Computed values

DD-PBE0 on HSE06 geometries run on HfSiO4 [I41/amd], N on O's site next to Ti on Hf's site, charge 0, spin 1/2, about Cs symmetry, nucleus: Ti with 7 O at 2.01 to 2.27 Å and 1 N at 2.06 Å, part of the defect, 2.06 Å from the atom with the most spin (remark: transition-metal guests' couplings missed their lab check) finished: isotropic ⁴⁷Ti hyperfine coupling a = 4.37 MHz, axial ⁴⁷Ti hyperfine coupling b (A∥ = a + 2b) = -0.39 MHz
r²SCAN ΔSCF on r²SCAN+rVV10 geometries run on Al(111) (clean surface), surface Al atom (bonded to H and 9 Al; 0.2 Å above the adsorbate-free surface's top heavy atom) beside the adsorbed product of the step N2H4 → NHNH2* + H* (N2H4 dissociates at a bond to H), coverage 0.91 per nm² (remark: its lab check passed, but had no case like this; the product may have lower forms) finished: core-level Al 2p3/2 binding energy (from the Fermi level, calibrated to one measured line) = 72.62 eV, core-level Al 2p3/2 binding-energy shift (relative to the substrate's own line) = -0.03 eV, initial-state part of the Al 2p3/2 shift (relative to the substrate's own line) = -0.14 eV, final-state (screening) part of the Al 2p3/2 shift (relative to the substrate's own line) = 0.11 eV
r²SCAN+rVV10//rev-vdW-DF2 run on CH₃ adsorbate on Ru(10-15) predosed with 1.2 dmbd per square nanometre, 1.69 nm² cell, dmbd: 2,3-dimethylbutadiene (remark: the same calculation in rev-vdW-DF2 missed its lab check on clean surfaces) finished: adsorption energy (negative if bound) = -2.61 eV
HSE06 (partly with r²SCAN force constants) + T-matrix run on aluminum nitride, phosphorus at the nitrogen position (P_N), charge +1, 1 unpaired electron (remark: not checked against measurements; the defect's scattering is probably a little low; a charged defect's resonance can depend on the cell's size; leaves out scattering by the defect's spin or reorientation) finished: lowest resonant phonon-scattering frequency (sharp or broad, from the scattering phase shifts) = 4.1 THz
r²SCAN on HSE06 geometries run on baddeleyite (zirconia), niobium at the zirconium position (Nb_Zr), charge -1, spin 1, about C1 symmetry, nucleus: Zr with 7 O at 2.05 to 2.29 Å, 3.43 Å from the atom with the most spin (remark: hardly checked against measurements for such a metal; the isotropic part lacks core polarization; in a test radical the isotropic part was over 25% off the all-electron value) finished: axial ⁹¹Zr hyperfine coupling b (A∥ = a + 2b) = 0.14 MHz
r²SCAN+rVV10 run on Ta_3 adsorbed on C54-phase TiSi₂(001), clean surface, lowest form found, including any reaction with the surface (remark: this method missed its lab check; may include a change of the surface itself; it reacts with the surface, and a lower structure may well be missing; the thin slab distorts; the surface is metastable, as it has a lower form) finished: binding energy per atom against isolated adatoms (positive if bound) = -1.01 eV, energy per atom relative to the bulk metal = -0.07 eV, binding energy per atom against free atoms (positive if bound) = 8.37 eV
hybrid DFT (HSE06) run on α-alumina [R-3c], yttrium–magnesium complex (Y_Al–Mg_Al), charge 0, spin 1/2, about C1 symmetry, nucleus: O with 3 Al at 1.87 to 1.97 Å and 1 Mg at 2.30 Å, with the most spin finished: isotropic ¹⁷O hyperfine coupling a = -51.6 MHz, axial ¹⁷O hyperfine coupling b (A∥ = a + 2b) = -98.0 MHz, quadrupole coupling eQVzz/h of ¹⁷O = -9.96 MHz, field-gradient asymmetry η = 0.26, net spin on the atom (in its Voronoi cell) = 0.605 electrons, net s spin on the atom (in its PAW sphere) = 0.011 electrons
DD-r²SCAN run on monoclinic hafnium oxide [P2₁/c], tin–tin complex (Sn_Hf–Sn_Hf), in its lowest form at each charge (remark: not checked against measurements) finished: lowest principal value of the elastic dipole (positive if it expands the crystal) (charge 0) = -4.1 eV, middle principal value of the elastic dipole (positive if it expands the crystal) (charge 0) = -1.9 eV, highest principal value of the elastic dipole (positive if it expands the crystal) (charge 0) = 4.1 eV
r²SCAN-D4/SMD//B3LYP-D4 with no outer waters run on the aqueous conversion of [Cd(C2H8N2)2(H2O)2]²⁺ (distorted octahedral, singlet, ligand bound by 4 amine N) to [Cd(C2H8N2)2(H2O)]²⁺ (trigonal bipyramidal, singlet, ligand bound by 4 amine N), balanced by liquid water; ligand, in any protonation state: ethylenediamine (remark: not checked against measurements) finished: standard Gibbs energy change at 25 °C = 2.5 kJ/mol
TASK on r²SCAN geometries run on Nb-doped cubic SrTiO₃ (Pm-3m) with 12.5% of the Ti sites substituted (2.1×10²¹ cm⁻³), periodic array of neutral dopants, at the undoped r2SCAN lattice, no spin-orbit coupling (remark: not checked against measurements; forms that distort the whole host were lower) finished: shift of the valence band edge on doping (aligned at the host's cores) = -0.177 eV, spectral weight kept by the valence band edge = 99 %, share of the valence band edge on Nb = 0.0 %, shift of the conduction band edge on doping (aligned at the host's cores) = -0.010 eV, spectral weight kept by the conduction band edge = 84 %, share of the conduction band edge on Nb = 19 %
optB88-vdW//rev-vdW-DF2 run on the reaction CCHCC(O)CH2CH2CC* → CH2C(O)CCHC* + CH2CC* on Ir(100) (remark: the same calculation in rev-vdW-DF2 missed its lab check) finished: activation barrier from the adsorbed reactant = 1.28 eV
RPBE on r²SCAN+rVV10 geometries run on ferroelectric Pca2_1 HfO₂(001) film sandwiched between Mo(110) electrodes under short-circuit conditions, 8 cation planes thick, bcc Mo strained to fit the film, abrupt single-domain model, polarization counted from cubic fluorite, with 1/2 O added for each outermost cation at its top interface (remark: not checked against measurements) finished: difference between the polarities in the two interfaces' mean electron barrier (polarized up minus down) = -0.30 eV, energy difference between the polarities (polarized up minus down) = -0.03 J/m²
DFT (r2SCAN) run on In-Ga-Zn oxide (amorphous, 5:1:6 metal atomic ratio), O atom (bonded to 2 In and 1 Zn; to 3 In and 1 Zn without the defect; 2.20 Å from the defect) at interstitial H (charge -1; as H on metal; nearest metals In at 1.8 Å, In at 1.9 Å, In at 2.8 Å, Ga at 3.1 Å and In at 3.5 Å) (remark: not checked against measurements; a learned potential made the glass; usually not the lowest form at this charge; includes a lasting rearrangement of the glass; without the cell's charged background, about 0.2 eV higher per unit of positive charge; with the core hole its sign may differ) finished: initial-state O 1s binding-energy shift (relative to its element's mean in the defect-free film) = -0.47 eV, initial-state O 1s binding-energy shift (relative to the same atom without the defect) = -0.55 eV
DFT (r2SCAN) run on adsorbed Si atom on Pd-terminated Pd₂Si(11-20) (Fe₂P type), ideal cut, lowest-energy termination (remark: not checked against measurements; a lower path may exist; no saddle was resolved above the path's highest minimum; the saddle point is unconfirmed; this ideal face wouldn't be stable in equilibrium; the crystal distorts easily, so it may depend on the cell) finished: magnitude of the saddle's imaginary frequency (across [001]) = 0.5 THz
LAK on r²SCAN geometries run on In-Ga-Zn oxide (amorphous, 1:4:1 metal atomic ratio), O atom (bonded to 2 In and 1 Ga; 3.05 Å from the defect) at interstitial H (charge -1; as a hydroxyl; nearest metals Zn at 2.7 Å, In at 2.7 Å, In at 3.1 Å, Zn at 3.2 Å and Ga at 3.3 Å) (remark: such values missed their lab check; a learned potential made the glass; metals trap two of the electrons, and in HSE06 such forms are almost never as stable as charge +1) finished: quadrupole coupling C_Q of ¹⁷O = 4.35 MHz
DD-PBE0 on HSE06 geometries run on magnesium oxide, scandium–lithium complex (Sc_Mg–Li_Mg), charge +1, spin 1/2, about Cs symmetry, nucleus: O with 1 Sc at 2.06 Å, 4 Mg at 2.09 to 2.14 Å and 1 Li at 2.22 Å, 3.01 Å from the atom with the most spin, mean of 2 alike (remark: HSE06, which gave the structure, may spread the hole too far) finished: isotropic ¹⁷O hyperfine coupling a = -1.62 MHz, axial ¹⁷O hyperfine coupling b (A∥ = a + 2b) = -3.14 MHz, quadrupole coupling eQVzz/h of ¹⁷O = -0.76 MHz, net spin on the atom (in its Voronoi cell) = 0.016 electrons
r²SCAN+rVV10 run on AbbA BccB-stacked parallel GaS bilayer, under a vertical pressure of 2 GPa, sites lettered from the bottom, anions in capitals (remark: not checked against measurements) finished: valence band maximum relative to the vacuum above (at 0.13 of the way from Γ to K) = -6.048 eV, share of the valence band maximum on layer 1 from the bottom = 49 %, share of the valence band maximum on layer 2 from the bottom = 51 %, conduction band minimum relative to the vacuum above (at M) = -3.839 eV, share of the conduction band minimum on layer 1 from the bottom = 48 %, share of the conduction band minimum on layer 2 from the bottom = 52 %
ωB97M-V with measured sublimation enthalpies run on the reaction Ni(CH2CHCH2)Cp(g) + 21 O3(g) → Ni(s) + 8 CO2(g) + 21 O2(g) + 5 H2O(g) (remark: this method missed its lab check) finished: reaction enthalpy at 298 K = -87.02 eV
DFT (r2SCAN) run on diamond cubic Si [Fd-3m], Zn on Si's site next to interstitial Fe, in its lowest form at each charge finished: transition level above valence band (0/-1) = 0.50 eV, pressure coefficient of the transition level's height above the valence band (0/-1) = -11 meV/GPa, pressure coefficient of the transition level's depth below the conduction band (0/-1) = -6 meV/GPa
rev-vdW-DF2 run on hydroxylated α-cristobalite SiO₂(101) (single silanols, 4.9 OH/nm²), band of the Si-O stretch of OH bonded to Si (mixed with the bend of OH bonded to Si; motion of the slab's own bonds; the lower in wavenumber of 2 such; one mode per cell) at the reacting site before the step O-MoOCl3* + H → O-MoOCl2* + HCl (earlier: MoOCl4 binds at O-H and loses Cl as HCl), 1.6 nm² cell (remark: not checked against measurements; less sure, as it couples to atoms that were held) finished: infrared intensity (per cell, field normal to the surface) = 4.7 km/mol
rev-vdW-DF2 run on NH₂(ads) on Rh(211) with an initial EtCp coverage of 1.7 per nm², 1.78 nm² cell finished: shortest bond from adsorbate N to surface Rh = 2.05 Å, N-H bond length within the adsorbate = 1.02 Å
r²SCAN+rVV10//rev-vdW-DF2 run on solid La(C11H20NO2)3 (C11H20NO2 has SMILES COCCN=C(C)C=C([O-])C(C)(C)C), molecular crystal, space group P21/c, 4 formula units per primitive cell, hypothetical packing copied from the Gd analogue (remark: the same calculation in rev-vdW-DF2 missed its lab check on differences between like compounds) finished: static sublimation energy (no vibrations) = 172.5 kJ/mol, sublimation enthalpy at 298 K (estimated as the static energy minus 2RT) = 167.5 kJ/mol
DFT-PBEsol run on a (101) superlattice of rutile TiO2 and HfO2, 1 and 3 cation planes in turn, stress-free, space group Pc, the ideal rutile cell's axes (remark: the same calculation in r2SCAN+rVV10 missed its lab check; the cell is polar, so this may be a frozen ferroelectric's response; undoped rutile TiO2 comes out much too soft) finished: soft-mode frequency along a = 216 cm-1, soft-mode frequency along b = 203 cm-1, soft-mode frequency along c = 249 cm-1, soft-mode share of the ionic permittivity along a = 0.44, soft-mode share of the ionic permittivity along b = 0.20, soft-mode share of the ionic permittivity along c = 0.15
optB86b-vdW on r²SCAN geometries run on tantalum hemicarbide [P-3m1], sodium at the tantalum position (Na_Ta) (remark: not checked against measurements) finished: solution energy (against bulk Na and bulk Ta) = 4.60 eV
rev-vdW-DF2 run on SiH₃Cl* dissociation into SiH₂Cl* and H* on Si-terminated TaSi₂(10-12) with 6.5 preadsorbed I atoms per nm², 1.53 nm² cell (remark: the barrier may be far too high, as the path may not begin at the reactant's lowest pose; the surface itself rearranges; the layer rearranges into a higher form than its reference, and a lower one may exist; the search may have missed a lower arrangement of the layer; getting through the layer probably has a higher barrier) finished: Si-H distance in the transition state (breaking bond) = 1.95 Å, magnitude of the transition state's imaginary frequency (rigid slab) = 255 cm-1, net Bader charge on the adsorbate in the transition state = -0.48 e, zero-point correction to the forward barrier = -0.06 eV
r²SCAN+rVV10 run on one Ga atom on suspended single-layer 1H-MoTe₂ containing one Mo vacancy (remark: this method missed its lab check; the highest hop lies on one face, not in the crossing) finished: energy relative to the free atom (at the transition state for passing through) = -1.95 eV, energy relative to bulk Ga (at the transition state for passing through) = 1.08 eV, energy relative to an adatom on the pristine sheet (at the transition state for passing through) = -0.57 eV
ωB97M-V//r²SCAN+rVV10 run on ScF3(100) at its fivefold site, ligand transfer F* + HI → I* + HF, which hands I to a top Sc atom (originally bonded to 5 F), 1.62 nm² cell (remark: not checked against measurements) finished: energy of the most strongly bound state found (relative to the separated reactants) = -1.39 eV, reaction energy (from the most strongly bound state found to the separated products) = 1.35 eV
hybrid DFT (HSE06) run on 3C-silicon carbide [F-43m], silver at the silicon position (Ag_Si), 3C polytype, charge -2, spin 1/2, about C3v symmetry, nucleus: Si with 4 C at 1.87 to 1.89 Å, 4.6 Å from the atom with the most spin, mean of 3 alike (remark: the isotropic part lacks core polarization) finished: principal ²⁹Si hyperfine value (smallest in size) = -1.92 MHz, principal ²⁹Si hyperfine value (middle in size) = -2.02 MHz, principal ²⁹Si hyperfine value (largest in size) = -4.38 MHz
ωB97M-V/SMD//B3LYP-D4 run on aqueous hydrolysis of the Si-O bond joining Si(CH₂Cl)(CH₃)₂ and OSiH₃ in a silylated-oxide or low-k-film cluster model, with water as the only reagent, 3 further explicit waters, in pure water, associative path (remark: this method missed its lab check) finished: electronic energy of the product complex relative to the separated reactants = -13.2 kJ/mol
HSE06 at r²SCAN's lattice run on gallium nitride, fluorine–fluorine complex (Fᵢ–Fᵢ), charge -2, Cs symmetry, local vibrational mode: the 3rd highest of 3 found about its light atoms, shared by the defect's F and F, in a phonon gap (remark: its lab check passed, but had no case like this) finished: harmonic wavenumber (72-site cell, one k-point) = 355 cm-1
rev-vdW-DF2 run on O(ads) on the Al-terminated (100) face of RuAl, the most weakly bound atom of an adsorbed layer of 5.6 O atoms/nm² (4 per cell), with the others left on the surface, most stable site finished: height of O above the clean surface's top atoms = 0.98 Å, distance from O to the nearest Al = 1.79 Å, distance from O to the nearest other O of the layer = 2.99 Å, Bader charge of O = -1.48 e
HSE06 at r²SCAN's lattice run on indium phosphide, vacancy–nitrogen complex (V_P–N_P), charge -1, C1 symmetry, local vibrational mode: the 3rd highest of 3 finished: harmonic wavenumber (64-site cell, one k-point) = 397 cm-1